Calculated properties

ωB97M-V//ωB97X-D3(BJ) run on gaseous EtC≡CEt, name: 3-hexyne finished: vertical ionization energy = 9.25 eV, adiabatic ionization energy = 8.97 eV